DFT results

Crystal	Symmetry	Case	Theory	Remark	Result
Si(110) with adsorbed H covering the rest of the surface	-	band of the Si-H stretch of SiH bonded to three Si (one mode per cell) at the reacting site after the step GeH3* → GeH* + H2(g) (at two bonded surface atoms (Si-GeH3 and Si-H)), 1.3 nm² cell	DFT-PBEsol	the product may have lower forms	mean bond distance of the stretching bonds 1.504 Å
Pt	Fm-3m	free-standing 1.36 nm thick (111) film, 6 atomic layers, 300 K, current along [10-1]	RPBE on rescaled PBEsol geometries	not checked against measurements	ballistic electrical conductance per unit width with a rigid -0.2 eV shift of the Fermi level 33.4 G₀/nm; ballistic electrical conductance per unit width with a rigid -0.1 eV shift of the Fermi level 33.6 G₀/nm; ballistic electrical conductance per unit width with a rigid +0.1 eV shift of the Fermi level 27.3 G₀/nm; ballistic electrical conductance per unit width with a rigid +0.2 eV shift of the Fermi level 22.4 G₀/nm
α-Al₂O₃	No. 167	pair made of carbon on the aluminum site and an aluminum vacancy, charge +1, spin 3/2, about C1 symmetry, nucleus: O with 4 Al at 1.86 to 2.04 Å, 6.26 Å from the atom with the most spin	r²SCAN on HSE06 geometries	a state with opposed spins is lower; the ground state is unsure	¹⁷O quadrupole coupling constant 3.12 MHz; atomic spin population (Voronoi partitioning) 0.140 electrons
amorphous In₂O₃	-	In atom (bonded to 6 O; 3.72 Å from the defect) at an O vacancy holding one H (charge +1; as H on metal; the missing O was bonded to 3 In; nearest metals In at 2.0 Å, In at 2.2 Å, In at 2.5 Å, In at 3.2 Å and In at 3.7 Å)	DFT-r2SCAN	not checked against measurements; a learned potential made the glass; without the cell's charged background, about 0.2 eV higher per unit of positive charge; with the core hole its sign may differ	In 1s BE shift (initial state only) vs. mean In BE of the defect-free film -0.03 eV; change in the atom's initial-state In 1s binding energy on introducing the defect 0.09 eV
gaseous VO(OMe)⁻	-	quartet, anion of: methoxooxovanadium	PBE0-D3(BJ)//ωB97X-D3(BJ)	the doublet is spin-contaminated, so the true gap may differ much	ΔEel(quartet → doublet) 0.49 eV
zinc-blende GaAs	F-43m	Li on Ga's site	DFT-HSE06	-	nearest-neighbour Li–As distance, charge state -1 2.39 Å; displacement of Li from the lattice site in charge state -1 0.13 Å
the Σ43 (761)[-111] symmetric tilt grain boundary in bcc W	-	-	DFT-PBEsol	not checked against measurements	work of separation, W_sep 5.37 J m⁻²
wurtzite AlN with Mg on 16.7% of the cation sites and Hf on 16.7% of the cation sites	-	(0001) film at +2% biaxial strain, one quasi-random Al32Mg8Hf8N48 cell	DFT (LDA)	the same calculation in r2SCAN+rVV10 missed its lab check	kt2 (electromechanical coupling) 36.5 %
polar Pca2_1 Hf₀.₅Zr₀.₅O₂(001) slab between the Ti faces of two TiN(111) electrodes shorted together	-	8 cation planes thick, ordered alloy, rock-salt TiN strained to fit the film, abrupt single-domain model, polarization counted from cubic fluorite, with Ti in place of all the outermost cations at its top interface, at the bottom electrode	TASK on r²SCAN+rVV10 geometries	the same calculation in r2SCAN+rVV10 missed its lab check; sensitive to spin; includes any change in the interface's bonding	ΔφBn on switching P from pointing toward the electrode to pointing away from it 0.51 eV
α-quartz SiO₂(0001) slab at a geminal hydroxyl coverage of 9.7 OH/nm²	-	etch step (*O)2Si(OH)2 + H2O(g) → (*O)Si(OH)3 + *OH (H2O breaking the Si-O back bond, with a neighbouring group of the surface as the proton's relay), 1.44 nm² cell	HSE06-D3(BJ)//r²SCAN+rVV10 with a ωB97M-V cluster correction	r2SCAN+rVV10 missed its lab check on barriers; a higher saddle may lie on the way	reaction barrier measured from the adsorbed initial state 2.13 eV; ΔETS vs. isolated reactants 1.64 eV; energy barrier for the reverse reaction 0.71 eV
CH₂NH₂(a) → CH₂(a) + NH₂(a) on the (110) face of CsCl-prototype RuSi terminated by both Ru and Si	-	-	rev-vdW-DF2	not checked against measurements	reaction energy with each species adsorbed separately 0.33 eV
bare Ru(0001)	-	reaction CoCp(CO)2 → Co(C5H5)(CO)* + CO* (CoCp(CO)2 = dicarbonyl(cyclopentadienyl)cobalt) at a full inhibitor layer of acetylacetone (enol) (bound by Hacac → C5H7O2* + ½ H2; 2.5 per nm²), less one molecule per cell,, 1.57 nm² cell	rev-vdW-DF2//r²SCAN+rVV10	not checked against measurements; its electronic state is in doubt	energy change of reaction from isolated reactants to adsorbed products -2.45 eV
bare, unpassivated (001) surface of the C54 polymorph of TiSi₂	-	O atom (bonded to Si and Ti of the surface; one of 2 alike) of reacted O3 (split into 3 × O (on Si and Ti)), coverage 0.64 per nm²	r²SCAN+rVV10	the thin slab distorts; the surface is metastable, as it has a lower form; other products may be lower	O–Si bond length to the surface 1.61 Å; O–Ti bond length to the surface 1.91 Å; height above the topmost non-hydrogen atom of the adsorbate-free surface 1.0 Å
AlH(Me-amd)(ads) on Ni(111)	-	Me-amd: N,N'-dimethylacetamidinate	optB88-vdW//rev-vdW-DF2	the same calculation in rev-vdW-DF2 missed its lab check; some starts fell apart, so it may be short-lived	ΔE_form (ref. Al(s), CH₄(g), NH₃(g), H₂(g)) 1.61 eV
Ti	P63/mmc	Ag migration by the interstitial mechanism	DFT-r2SCAN	-	local magnetic moment on Ag in the most stable configuration 0.0 Bohr magnetons; ground-state relaxation volume 16.2 Å3; closest Ag-Ti contact in the lowest-energy structure 2.83 Å
tetragonal SnO₂ (P42/mnm) with 4.17% of the Sn atoms replaced by Ta (1.1×10²¹ cm⁻³)	-	periodic array of neutral dopants, at the undoped r2SCAN lattice, no spin-orbit coupling	LAK on r²SCAN geometries	the same calculation in HSE06 missed its lab check	c-axis optical effective mass of the undoped host at the same electron density in the rigid-band approximation 0.358 m₀; conductivity effective mass perpendicular to c (pristine host, rigid-band model, same electron density) 0.439 m₀
wurtzite-structure AlN alloyed with Sc at 25% cation-site occupancy, Sc atoms filling entire columns along c	-	stress-free, Al36Sc12N48 cell	DFT-r2SCAN	the same calculation in r2SCAN+rVV10 missed its lab check	high-frequency dielectric constant perpendicular to the c axis 4.79; electronic dielectric constant along [0001] 4.97
the gas-phase dissociative ionization e⁻ + SnMe2(NMe2) → SnMe2⁺ + NMe2 + 2 e⁻	-	-	r²SCAN-D4//ωB97X-D3(BJ)	not checked against measurements	thermochemical threshold at 0 K 9.13 eV
NiSi	Pnma	B trapped at a vacancy of Si	PBEsol on rescaled r²SCAN geometries	not checked against measurements	log₁₀ cv for 50% B trapping at 100 °C (cv in vacancies per host atom) -35.2; log₁₀ cv for 50% B trapping at 400 °C (cv in vacancies per host atom) -19.8; log₁₀ cv for 50% B trapping at 800 °C (cv in vacancies per host atom) -12.7
(2×1) structure of the clean Si₀.₇₅Ge₀.₂₅(001) surface	-	reaction Si2H6(g) → Si2H5* + H* (dissociative adsorption) at the two atoms of one dimer (bare Si and bare Si), 2.41 nm² cell	transition-state theory on HSE06-D3(BJ)//r²SCAN+rVV10	r2SCAN+rVV10 missed its lab check on barriers; one random arrangement of the alloy	decadic logarithm of the rate per available site in 1/s, from the gas phase over the barrier, at 1 Torr and 600 °C 4.1; decadic logarithm of the rate per available site in 1/s, from the gas phase over the barrier, at 1 Torr and 800 °C 3.6; decadic logarithm of the rate per available site in 1/s, from the gas phase over the barrier, at 1 Torr and 1000 °C 3.3; log10 of the rate constant in s⁻¹ from the adsorbed state at 400 °C 9.9; log10 of the rate constant in s⁻¹ from the adsorbed state at 600 °C 10.2; log10 of the rate constant in s⁻¹ from the adsorbed state at 800 °C 10.5
Cl/Si₀.₅Ge₀.₅(100)-(2×1) at a coverage of one Cl on each dimer atom	-	etch step (*Ge)2(*GeCl)SiCl + HCl(g) → (*Ge)(*GeCl)SiCl2 + *GeH (HCl breaking the Si-Ge back bond), at the Si that starts bonded to Cl at 2.04, Ge at 2.38, Ge at 2.39 and Ge at 2.46 Å, whose 2.38 Å bond breaks, 1.22 nm² cell	transition-state theory on RPBE//r²SCAN+rVV10	r2SCAN+rVV10 missed its lab check on barriers; one random arrangement of the alloy	log base 10 of the number of barrier crossings per second per open site from the gas at 25 °C and 1 Torr -35.5; log base 10 of the number of barrier crossings per second per open site from the gas at 250 °C and 1 Torr -19.0; log base 10 of the number of barrier crossings per second per open site from the gas at 600 °C and 1 Torr -10.2
first transition state in the aqueous cleavage of the Nb-N bond of NbO(OH)2-NHNbO(OH)2 (a cluster model of the oxidised surface of a nitride of Nb) by HF	-	3 further explicit waters, etchant at 1 mol/L, a path on which the metal first binds the new group; at this point: Nb-F forms and H transfer	ωB97M-V/SMD//B3LYP-D4	the vibrations don't confirm a saddle	Nb-N WBO (bond to leaving group) 0.46; IAO net charge q(Nb) of the central atom 1.84 e; q_IAO(leaving N) -0.96 e; Wiberg index for the partially formed Nb-F bond 0.04
disordered RuO₂ layer on Ru(0001), with 3.8 OH per nm² (a model of ruthenium's native oxide)	-	reaction BuPO3H2 → O2P(OH)Bu* + H* (by O-H scission; BuPO3H2 = butylphosphonic acid), 1.57 nm² cell	optB88-vdW//r²SCAN+rVV10	r2SCAN+rVV10 missed its lab check on barriers; a lower path may exist; a lower, reacted state exists; a structure isn't fully relaxed; its electronic state is in doubt; one patch of a glass that a learned potential made	energy barrier with respect to the adsorbed state 0.35 eV
gas-phase dissociative ionization e⁻ + Ga(vinyl)2 → Ga(vinyl)⁺ + C2H3 + 2 e⁻	-	-	CCSD(T)//ωB97X-D3(BJ)	not checked against measurements	thermochemical threshold at 0 K 9.71 eV
the gas-phase reaction Ti(OEt)4 → Ti(OEt)3 + OEt	-	-	a collision-limit estimate on ωB97M(2)//PBE0-D3(BJ)	not checked against measurements	log10 of an upper bound on the high-pressure rate constant in s⁻¹ at 200 °C -22.6; log10 of an upper bound on the high-pressure rate constant in s⁻¹ at 300 °C -14.9; log10 of an upper bound on the high-pressure rate constant in s⁻¹ at 400 °C -9.5
aqueous [MnF(OH)(H2O)4]⁺	-	octahedral, quintet	ωB97M-V/SMD//B3LYP-D4 with no outer waters	-	E(HOMO) -10.795 eV; energy of the lowest unoccupied molecular orbital (which may be diffuse) -0.901 eV; continuum solvation energy -338.4 kJ/mol; dipole moment relative to the centre of mass 4.56 D
clean Mo(110) surface	-	surface Mo atom (bonded to 10 Mo, and to 2 C and Mo of the adsorbate; 0.2 Å above the adsorbate-free surface's top heavy atom; one of 2 alike) beside intact adsorbed Mo(C6H6)2, coverage 0.89 per nm²	r²SCAN on r²SCAN+rVV10 geometries	partly dissociated, with a bond stretched by over 18%; at best metastable, as a reacted form is lower	ground-state Bader charge of Mo 0.28 e; QTAIM charge of Mo in the presence of the core hole, including the hole's charge -0.17 e; peak-to-peak variation of the initial-state molybdenum 3d5/2 shift among like atoms 0.11 eV
symmetric Σ11 (332)/[11̄0] tilt boundary in FCC Au	-	-	DFT-r2SCAN	not checked against measurements	work of separation, W_sep 1.52 J m⁻²
gaseous BaBr	-	name: barium monobromide	ωB97X-D3(BJ)	-	zero point energy (ZPE) 0.014 eV; harmonic frequency ωe 226 cm-1
hydroxylated wurtzite ZnO(0001), with 5.6 bridging OH per nm²	-	O atom (in CH4InO; bonded to H and In, and to Zn of the surface) of the adsorbed product of the step O-InMe2* + H2O → O-InMe(OH)* + CH4 (earlier: InMe3 binds at O-H and loses Me as CH4), coverage 0.92 per nm²	PBEsol ΔSCF on r²SCAN+rVV10 geometries	not checked against measurements; the slab has an unscreened polarization field; the product may have lower forms	O 1s binding energy shift relative to O bonded to 2 H in gas-phase H₂O -5.18 eV
bcc Nb	-	molybdenum–vacancy pair moving on the niobium sublattice, path: the lowest for long-range travel	DFT-PBEsol	a rival form or path lies close; an unconfirmed saddle; this method missed its lab check	lowest eigenvalue of the saddle-point elastic dipole tensor relative to the orientation-averaged ground state (positive for lattice expansion) -4.2 eV; intermediate principal value of the saddle-point elastic dipole tensor relative to the orientation-averaged ground state (positive = expansive) 2.4 eV; highest principal value of the activation elastic dipole tensor (saddle point minus orientation-averaged ground state, positive for expansion) 2.4 eV
O at the Σ7 (111) twist grain boundary in fcc Cu	-	0.86 solute atoms per nm²	DFT-r2SCAN	this method missed its lab check	segregation energy at the most favorable segregation site, referenced to the lowest-energy bulk Cu site (negative means segregation is favorable) -0.79 eV